| formula | space group | case | functional | average DOS within approximately ±0.2 eV of the Fermi level [states/eV per atom] | spin polarisation in the vicinity of the Fermi level [%] | Hill-averaged shear modulus GH [GPa] | Hill-averaged Young's modulus [GPa] | elastic tensor component C11 [GPa] | elastic tensor component C12 [GPa] |
|---|---|---|---|---|---|---|---|---|---|
| Fe5Mn4Zr | P4/mmm | under 6 GPa | r²SCAN | 0.828 | 15.54 | 71.64 | 120.9 | 89.06 | 1.58 |